Computed values

| Compound | Symmetry | Case | Theory | Remark | Result |
|---|---|---|---|---|---|
| AlN (wurtzite), Zn content 16.7% and Zr content 16.7% of cation sites | - | (0001) epitaxial film, -3% biaxial strain, alloy modeled by one Al32Zn8Zr8N48 SQS | r2SCAN | the same calculation in r2SCAN+rVV10 missed its lab check | optical permittivity perpendicular to c 5.22; optical permittivity along c 5.44 |
| clean CoSi2(111) with the surface stacking sequence Si/Co/Si | - | N atom (bonded to O and Co, and to Si and Co of the surface) of intact adsorbed Co(CO)3(NO), adsorbate coverage of 0.91 per nm² | r2SCAN ΔSCF on r2SCAN+rVV10 geometries | not checked against measurements; at best metastable, as a reacted form is lower | core-level N 1s binding-energy shift (relative to N bonded to O and Co in gaseous Co(CO)3(NO), after adding the adsorbate-free surface's work function) -4.66 eV; initial-state part of the N 1s shift (relative to N bonded to O and Co in gaseous Co(CO)3(NO), after adding the adsorbate-free surface's work function) -1.65 eV; final-state (screening) part of the N 1s shift (relative to N bonded to O and Co in gaseous Co(CO)3(NO), after adding the adsorbate-free surface's work function) -3.01 eV |
| polar orthorhombic (Pca21) ZrO2 with Sc on 6.25% of the cation sites and compensating vacancies on 1.56% of the O sites | - | (001) film at -1% biaxial strain, one quasi-random Zr30Sc2O63 cell, lowest unconstrained path found for polarization reversal in 32 formula units | PBEsol | not checked against measurements; the path passes a structure below both polar states | switching barrier 26.4 meV per formula unit |
| amorphous 4:2:3 indium-gallium-zinc oxide | - | O atom (bonded to 4 In; 3.06 Å from the defect) at an O vacancy holding two H (charge +2; as one H on metal and a hydroxyl; the missing O was bonded to 3 In; nearest metals In at 2.1 Å, In at 2.5 Å, Zn at 2.8 Å, In at 2.9 Å and Zn at 3.4 Å) | r2SCAN | not checked against measurements; a learned potential made the glass; without the cell's charged background, about 0.2 eV higher per unit of positive charge; with the core hole its sign may differ | initial-state O 1s binding-energy shift (relative to its element's mean in the defect-free film) -0.10 eV; initial-state O 1s binding-energy shift (relative to the same atom without the defect) -0.03 eV |
| methylated a-SiO2 (SiOCH model) with 2.8 Si-CH3 and 1.4 OH per nm² | - | reaction O-H* + CoCp2 → O-Co(C5H5)* + CpH (CoCp2 = bis(cyclopentadienyl)cobalt) at a full inhibitor layer of bis(dimethylamino)dimethylsilane (bound by SiMe2(NMe2)2 + H* → SiC4H12N* + C2H7N; 0.7 per nm²), 1.45 nm² surface unit cell | rev-vdW-DF2//r2SCAN+rVV10 | not checked against measurements; one patch of a glass that a learned potential made; the slab may have a lower form | reaction energy (from the separated reactants to the adsorbed products) 0.31 eV; reaction energy (from the separated reactants to the separated products) 1.57 eV |
| the gas-phase ligand exchange ZrF4 + SiH2Cl2 → ZrClF3 + SiH2ClF | - | - | ωB97X-D3(BJ) | - | activation entropy at 298 K and 1 bar (from separated reactants, singlet path) -157.1 J/(mol K); zero-point contribution to the activation enthalpy (from separated reactants, singlet path) 3.9 kJ/mol |
| the gas-phase reaction GaMe2Cl + HF → GaMeFCl + CH4 | - | - | transition-state theory on ωB97M(2)//PBE0-D3(BJ) | not checked against measurements; the barrier from the reactants' complex may be much higher | log10 of the rate per molecule in s⁻¹ under 100 Pa of the co-reactant (200 °C) -1.6; log10 of the rate per molecule in s⁻¹ under 100 Pa of the co-reactant (300 °C) -0.8; log10 of the rate per molecule in s⁻¹ under 100 Pa of the co-reactant (400 °C) -0.2 |
| clean Ru(0001) vs. methylated amorphous SiO2 as a proxy for SiOCH, with Si-CH3 and OH densities of 2.8 and 1.4 nm⁻² | - | initial uptake of bis(ethylcyclopentadienyl)ruthenium after the inhibitor butylamine (100 Pa; a full layer wherever it stays), precursor pressure at the surface 10 Pa | transition-state theory on optB88-vdW//r2SCAN+rVV10 (no better than guessing on published processes) | r2SCAN+rVV10 missed its lab check on sticking probabilities; first steps on ideal surfaces, not a film's selectivity; one patch of a glass that a learned potential made; the slab may have a lower form; this approach missed its lab check on selectivity; uptake on Ru(0001) is rough; uptake on SiOCH may be too high | log10 of the uptake rate on Ru(0001) over that on SiOCH (250 °C) 8.8; log10 of the uptake rate on Ru(0001) over that on SiOCH (350 °C) 6.6 |
| Ta | Im-3m | O trapped at a vacancy, O adjacent to 5 Ta | r2SCAN+rVV10 on rescaled r2SCAN geometries | not checked against measurements | binding energy of interstitial O to the vacancy (positive if they attract, without zero-point energy) 0.89 eV; binding energy of interstitial O to the vacancy (positive if they attract, with zero-point energy from r2SCAN) 0.90 eV |
| GaN (10-10) (clean, 1 Al in nearest like top-layer site not bonded to reaction site) | - | reaction NH3(g) → NH2* + H* (dissociative adsorption; NH2 goes to the Ga atom and H to the N atom) at two bonded surface atoms (bare Ga and bare N), surface cell area 1.32 nm² | RPBE//r2SCAN+rVV10 | r2SCAN+rVV10 missed its lab check on barriers; a higher saddle may lie on the way | transition-state energy (relative to the separated reactants) -0.23 eV; reverse barrier 1.29 eV |
| amorphous InGaZnO4 quenched at 270 K/ps | - | O atom (bonded to 2 Ga and 1 Zn; 3.10 Å from the defect) at interstitial H (charge +1; as a hydroxyl; nearest metals Ga at 2.3 Å, Zn at 2.5 Å, Zn at 2.7 Å, In at 2.8 Å and In at 3.5 Å) | r2SCAN | not checked against measurements; a learned potential made the glass; includes a lasting rearrangement of the glass; without the cell's charged background, about 0.2 eV higher per unit of positive charge; with the core hole its sign may differ | initial-state O 1s binding-energy shift (relative to its element's mean in the defect-free film) 0.09 eV; initial-state O 1s binding-energy shift (relative to the same atom without the defect) 0.00 eV |
| Ir(CH2CHCH2)(CO)2(ads) on Ir(111) | - | - | RPBE//rev-vdW-DF2 | the same calculation in rev-vdW-DF2 missed its lab check | formation energy (against Ir(s), CH4(g), H2O(g) and H2(g)) 6.15 eV |
| Cl-loss channel forming SnCl2(NiPr2)⁻ in DEA to gaseous SnCl3(NiPr2) | - | - | B2GP-PLYP-D3(BJ)//ωB97X-D3(BJ) | not checked against measurements | thermochemical threshold energy at 0 K 0.17 eV |
| rock-salt AlN doped with 25 at.% In (cation basis) | - | zero external stress, random alloy modelled by one Al36In12N48 SQS | r2SCAN+rVV10 | this method missed its lab check | energy relative to the wurtzite phase 515.6 meV per formula unit |
| antipolar orthorhombic (Pbca) HfO2 with Al on 6.25% of the cation sites and compensating vacancies on 1.56% of the O sites, with the dopants filling adjacent cation planes in turn, normal to the polar phase's c axis | - | unstrained Hf30Al2O63 supercell | r2SCAN | not checked against measurements | energy relative to the polar Pca21 phase -0.1 meV per formula unit |
| amorphous Si3N4 surface with 4.3 NH2 nm⁻² and 4.3 NH nm⁻² | - | tricarbonyl(trimethylenemethane)ruthenium adsorbed on a full inhibitor layer of benzotriazole (bound by benzotriazole + NH2* → C6H4N3* + NH3; 3.4 per nm²), less one molecule per cell,, 10 Pa gas pressure, 1.16 nm² cell | transition-state theory on optB88-vdW//r2SCAN+rVV10 | not checked against measurements; one patch of a glass that a learned potential made; the slab has a lower form; with estimated vibrations | log10 of the equilibrium fractional coverage by the intact molecule, ignoring reactions (250 °C) -5.5 |
| otherwise clean GaN(11-20) | - | reaction H2O(g) + CH3* → OH* + CH4(g) (exchange with a surface group; the molecule's H atom bonds to the surface group's C atom, and the rest of the molecule stays on the surface) at a surface Ga atom, an adjacent nitrogen terminated by hydrogen, lateral cell area 1.14 nm² | rev-vdW-DF2//r2SCAN+rVV10 | not checked against measurements | adsorption energy before reaction (negative if bound) -1.45 eV; reaction energy (from the separated reactants to the separated products) -0.17 eV |
| Al(hfac)(CH3) adsorbed on Al-terminated θ-CuAl2(001) | - | hfac: hexafluoroacetylacetonate | RPBE//rev-vdW-DF2 | the same calculation in rev-vdW-DF2 missed its lab check | formation energy (against Al(s), CH4(g), H2O(g), HF(g) and H2(g)) 9.68 eV |
| gas-phase dissociative ionization e⁻ + GaEtCl2 → GaCl2⁺ + C2H5 + 2 e⁻ | - | - | B2GP-PLYP-D3(BJ)//ωB97X-D3(BJ) | not checked against measurements | thermochemical threshold energy at 0 K 11.12 eV |
| Al3O3N in non-crystalline form | - | reaction Al-O + H2O → Al-OH + H-O of one molecule with one Al-O bond, at one 1.79 Å bond picked as typical, with the attacked Al bonded to 2 O and 2 N, and the leaving O to 3 Al at angles of 89° and 131° to the bond, with the molecule beside it, before it reacts | r2SCAN+rVV10 | a learned potential made the glass; other bonds change too | distance from the attacked Al to the leaving O 1.79 Å; distance from the attacked Al to the molecule's O 2.76 Å; distance from the molecule's O to the transferred H 1.02 Å; distance from the leaving O to the transferred H 2.83 Å |
| one Al interstitial in FSG (SiOF) with 7% F | - | midgap Fermi level | HSE06 on r2SCAN geometries | not checked against measurements; the glass is a bond-switching model | most stable charge state 1 e |
| monoclinic ZrO2 | P2_1/c | As_O center, charge-state-specific ground-state geometry | r2SCAN | not checked against measurements | relaxation volume (charge -1, Fermi level at the valence band top) 5.8 Å³; relaxation volume (charge -1, Fermi level at the conduction band bottom) 5.7 Å³; slope of the formation energy with tensile biaxial strain in the (001) plane (charge -1, Fermi level at the valence band top) -376 meV/%; slope of the formation energy with tensile strain under uniaxial stress along [100] (charge -1, Fermi level at the valence band top) -47 meV/% |
| Cu(111) with subsurface interstitial N | - | N coverage of 2.0 atoms/nm², most favorable site at most 2.15 Å beneath the surface | r2SCAN+rVV10 on rescaled rev-vdW-DF2 geometries | the same calculation in rev-vdW-DF2 missed its lab check on pure metals | absorption energy (N taken from gaseous NH3 minus 3/2 H2, negative if exothermic) 2.62 eV; energy relative to N on the surface 0.34 eV |
| a bilayer of H-MoSTe (Te-Mo-S from the bottom) on WSe2 in AbA AcA stacking | - | sites lettered from the bottom, anions in capitals, strained to a common lattice | HSE06-D3(BJ) on r2SCAN+rVV10 geometries | not checked against measurements | electrostatic potential step (vacuum above minus below) -1561.3 mV |
| amorphous HfO2 with 6.7 OH/nm² | - | reaction [C6H6N]* + HfI4 → I* + [C6H6N]HfI3 at a full inhibitor layer of aniline (bound by aniline + OH* → C6H6N* + H2O; 4.2 per nm²), 10 Pa gas pressure, 1.19 nm² cell | transition-state theory on rev-vdW-DF2//r2SCAN+rVV10 | not checked against measurements; from a constrained structure, not a true saddle; one patch of a glass that a learned potential made; with estimated vibrations | log10 of the net rate per site in s⁻¹, ignoring competing reactions (150 °C) -15.2; log10 of the net rate per site in s⁻¹, ignoring competing reactions (250 °C) -12.7; log10 of the net rate per site in s⁻¹, ignoring competing reactions (350 °C) -11.0 |
| brookite (TiO2)_8 containing 2 substitutional Si at Ti positions | - | one quasi-random realization, no residual stress | LDA | the same calculation in r2SCAN+rVV10 missed its lab check; these methods wrongly put other TiO2 phases below rutile; the brookite cell's phonons weren't tested | energy relative to the rutile phase -43.7 meV per formula unit |
| diamond-cubic Ge | Fd-3m | Ge_i center, charge-state-specific ground-state geometry | r2SCAN | - | lowest principal value of the elastic dipole (positive if it expands the crystal) (charge 0) 7.7 eV; middle principal value of the elastic dipole (positive if it expands the crystal) (charge 0) 9.3 eV; highest principal value of the elastic dipole (positive if it expands the crystal) (charge 0) 15.9 eV |
| ligand exchange reaction [Ru(H2O)6]³⁺ + C3H3N2⁻ → [Ru(C3H4N2)(OH)(H2O)4]²⁺ + H2O in water | - | ligand, in any protonation state: pyrazole | r2SCAN-D4/SMD//B3LYP-D4 with no outer waters | the same calculation in ωB97M-V/SMD missed its lab check; the method's mean absolute error on like measurements is 8.8 log units | log10 of the binding constant at 25 °C 37.0 |
| rhombohedral Bi2Te3 | - | B_Bi center, optimal growth conditions for doping, B at 0 eV and Bi at -0.67 eV on a chemical-potential scale where the pure elements are 0 | r2SCAN+rVV10 with HSE06 band edges | the defect may not keep this charge in a larger cell; not checked against measurements | formation energy with Fermi level at valence band top (charge -1) 2.58 eV; formation energy with Fermi level at valence band top (charge -2) 3.64 eV |
| Si(111)–SiO2 interface | - | Si atom (bonded to 4 Si at 2.36 Å; 8.0 Å into the Si from the interface) in a stack | PBEsol ΔSCF on HSE06 geometries | atoms' shifts narrowly missed their lab check; one small model of the interface; the frozen core made Si's shifts 12% too large in test molecules | core-level Si 2p binding-energy shift (relative to the mean line inside the Si) 0.00 eV; initial-state part of the Si 2p shift (relative to the mean line inside the Si) 0.00 eV; final-state (screening) part of the Si 2p shift (relative to the mean line inside the Si) 0.00 eV |
| amorphous In-Ga-Zn oxide (In:Ga:Zn = 4:1:1) | - | metal with a share of the trapped electrons at interstitial H (charge -1; with two electrons trapped on metals) | HSE06 ΔSCF on r2SCAN geometries | not checked against measurements; a learned potential made the glass; some sites may ionize in a larger cell; some sites aren't minima in HSE06; most sites include a lasting rearrangement of the glass; most sites are probably less stable than at charge +1 | scatter (1σ) of the core-level In 3d binding-energy shift (over 23 sites where that is In) 0.25 eV |
| Ge vacancy near the SiO2/strained Si0.75Ge0.25(001) interface (in-plane lattice parameter of Si) | - | Si0.75Ge0.25 side of interface 1, d = 0.5 Å, NN = 1 Ge + 3 Si | HSE06 | one site in one model | net spin moment (charge state 0) 0.00 μB; shortest distance across the vacancy, Si-Ge (charge state 0) 2.66 Å |